{"formula": "coincidence interface of B20 CoSi(001) with two sheets of graphene", "case": "4:15 surface unit cell match, twist angle 15°, graphene strain 0.8% and -3%", "xc": "RPBE+D4", "remark": "not checked against measurements; an idealized interface; the interface was relaxed in a higher electronic state; its electronic or magnetic state is unsure", "W_sep for cleavage within the CoSi, interfacial CoSi layer left on the interface [J/m2]": 5.18}
{"formula": "gaseous BCl", "case": "name: boron monochloride", "xc": "r2SCAN-D4//ωB97X-D3(BJ)", "remark": "not checked against measurements; more diffuse functions might bind the anion more; the ion is at best metastable", "adiabatic electron affinity (EA_a) [eV]": 0.20, "vertical detachment energy of the anion [eV]": 0.39}
{"formula": "p(2×2)-O/Ir(111) (0.25 ML, fcc hollow)", "case": "O atom (in CO; bonded to C) of reacted CoCp(CO)2 (split into C6H5CoO (on Ir) and CO (on Ir)), adsorption density 0.98 nm⁻²", "xc": "r2SCAN ΔSCF on r2SCAN+rVV10 geometries", "remark": "not checked against measurements; other products may be lower", "core-level O 1s binding-energy shift (relative to O bonded to C in gaseous CoCp(CO)2, after adding the adsorbate-free surface's work function) [eV]": -1.05, "initial-state part of the O 1s shift (relative to O bonded to C in gaseous CoCp(CO)2, after adding the adsorbate-free surface's work function) [eV]": 1.27, "final-state (screening) part of the O 1s shift (relative to O bonded to C in gaseous CoCp(CO)2, after adding the adsorbate-free surface's work function) [eV]": -2.32}
{"formula": "thermal ALD of CoAl on Al/Co-terminated CoAl(110) from Co(iPr-amd)2, then AlCl3, then H2", "case": "doses: 10 Pa for 2 s then 100 Pa for 10 s then 100 Pa for 10 s, with 5 s purges, iPr-amd: N,N'-diisopropylacetamidinate", "xc": "a mean-field microkinetic model on r2SCAN+rVV10//rev-vdW-DF2 (worse than guessing on published processes)", "remark": "this model missed its lab check; the precursor already loosens a ligand as it lands; the model has no sink for the precursor's carbon, so any that stays limits growth; the precursor may be bound too weakly, as this method favours another spin; the slab's lower magnetic state isn't used; self-limited growth, off the film's composition, with solid AlN favoured; not yet steady", "net GPC (Al, 400 °C) [atoms/nm²]": 0.00, "net GPC (Co, 400 °C) [atoms/nm²]": 0.31}
{"formula": "tetragonal (P42/nmc) ZrO2 with Al on 6.25% of the cation sites and compensating vacancies on 1.56% of the O sites", "case": "clamped to the polar phase's (001) plane at -2% biaxial strain, in its own lowest orientation, one quasi-random Zr30Al2O63 cell", "xc": "r2SCAN+rVV10", "remark": "this method missed its lab check", "energy referenced to the polar Pca21 film [meV per formula unit]": -9.0}
{"formula": "ZrB2", "sg": "P6/mmm", "case": "Cu on Zr's site", "xc": "RPBE on r2SCAN geometries", "remark": "not checked against measurements; may not be converged with the cell's size", "Cu impurity formation energy, referenced to bulk Cu and bulk Zr [eV]": 4.70}
{"formula": "hydroxylated m-HfO2(-111) with 2.3 terminal and 2.3 bridging OH groups per nm²", "case": "reaction O-H* + SiPh(OMe)3 → O-SiPh(OMe)2* + MeOH (first ligand exchange), 1.31 nm² surface cell", "xc": "RPBE//r2SCAN+rVV10", "remark": "not checked against measurements", "adsorption energy prior to reaction, negative for binding [eV]": 0.48, "energy change on going from the separated reactants to the separated products [eV]": -0.30, "E(adsorbed products) − E(separated reactants), before desorption [eV]": -0.64, "desorption energy of the gas-phase product [eV]": 0.34}
{"formula": "amorphous indium gallium zinc oxide with an atomic ratio of In:Ga:Zn = 2:1:1", "case": "O atom (neighbours Zn at 1.95 Å (which has 4 O), In at 2.27 Å (4 O), In at 2.30 Å (6 O), In at 2.35 Å (6 O); 3.31 Å from the defect) at an O vacancy (charge +1; the missing O was bonded to 2 In and 1 Ga; nearest metals In at 2.0 Å, In at 2.1 Å, Ga at 2.8 Å, Zn at 3.7 Å and Ga at 3.8 Å)", "xc": "HSE06 on r2SCAN geometries", "remark": "a learned potential made the glass; this form is never the stable one in HSE06", "s-orbital spin population in the atom's PAW sphere [electrons]": 0.005, "p contribution to the atom's net spin in its projector augmented-wave (PAW) sphere [electrons]": 0.051}
{"formula": "the reaction CH2NH2* → CH2* + NH2* on Ru(0001)", "xc": "rev-vdW-DF2", "remark": "not checked against measurements", "surface reaction energy ΔE, each adsorbate in its own cell [eV]": -0.41}
{"formula": "amorphous indium gallium zinc oxide with an atomic ratio of In:Ga:Zn = 1:3:2", "case": "Ga atom (bonded to 4 O at 1.87 Å), sample 7, generated by quenching, no defect introduced", "xc": "r2SCAN with semicore states", "remark": "such values missed their lab check; a learned potential made the glass", "quadrupole interaction constant C_Q of the ⁷¹Ga nucleus [MHz]": 38.3}
{"formula": "initially bare Si0.5Ge0.5(100), with buckled dimers (p(2×2)), after adsorbing 9.8 Br per nm²", "case": "removal of one surface atom as GeBr(g), 1.23 nm² surface cell", "xc": "rev-vdW-DF2//r2SCAN+rVV10", "remark": "not checked against measurements; a rebuilt layer, which a real surface needn't reach; an upper bound; one random arrangement of the alloy", "E_removal (easiest site found, any ligands from the surface) [eV]": 3.55}
{"formula": "AlMe2Cl adsorbed on Si(100)-(2×1), with one OH and one H on each dimer, and every OH on the same side of the row", "case": "coverage 0.85 per nm², intact", "xc": "HSE06-D3//r2SCAN+rVV10", "remark": "not checked against measurements", "adsorption energy relative to half a free dimethylaluminium chloride molecule, [AlMe2Cl]2 [eV]": -0.95}